Computed values

At the transition-state theory on r2SCAN+rVV10 level, an isolated Mn adatom on Cu(100) (remark: this method missed its lab check on barriers; the prefactor is assumed, and may be tenfold off) shows a rate per path of exchange with a surface atom (25 °C) of 3.1e-05 s⁻¹, a rate per path of exchange with a surface atom (100 °C) of 0.081 s⁻¹, a rate per path of exchange with a surface atom (250 °C) of 650 s⁻¹ and a rate per path of exchange with a surface atom (400 °C) of 94000 s⁻¹.